Simulation summary

Calculations on O-deficient orthorhombic Pca2_1 Hf<sub>0.75</sub>Zr<sub>0.25</sub>O<sub>2</sub> with uncompensated vacancies on 3.12% of the O sites (stress-free, single Hf<sub>24</sub>Zr<sub>8</sub>O<sub>62</sub> special quasirandom structure, lowest-barrier path found without constraints for polarization reversal in 32 formula units) with r²SCAN+rVV10 (remark: not checked against measurements; a path that begins at a vacancy wasn't tried) yield a polarization switching barrier of 55.1 meV per formula unit.